We ran DFT-r2SCAN on orthorhombic Sc₇Zr₂ (space group Cmcm) and found that its elastic modulus c11 is 113 GPa, its elastic modulus c12 is 41.8 GPa, its elastic modulus c13 is 40.7 GPa, its elastic modulus c22 is 118 GPa, its elastic modulus c23 is 38.8 GPa and its elastic modulus c33 is 105 GPa.
When BaBiS2F (space group P4/nmm) is calculated with r²SCAN+rVV10 shifted to the HSE06 gap, the ordinary refractive index at 589 nm is 4.37 and the refractive index nc at 589 nm is 2.91.